Compound, Symmetry, System, Functional, R(589 nm) [%], Refractive index at a wavelength of 589 nm, Imaginary part of the refractive index at 589 nm, Refractive index at a wavelength of 193 nm, Imaginary part of the refractive index at 193 nm
SrCaSe₄ (strontium calcium selenide), "P4/nbm, tetragonal", at the lattice parameters of SrCaTe₄, GW (G0W0 from r²SCAN), 15.78, 2.318, 0.000, 2.028, 1.470
Sb2STe2, P2/m, -, rev-vdW-DF2, 70.77, 4.126, 5.494, 1.315, 1.420
Cd₄ZnO₅ (cadmium zinc oxide), "R3m, rhombohedral", 4 GPa, GGA-PBEsol, 15.24, 2.052, 0.607, 1.912, 0.669
LiRuPb₂O₆ (lithium ruthenium lead oxide), "I4/m, tetragonal", -, GGA-PBEsol, 44.82, 1.839, 2.296, 2.360, 1.768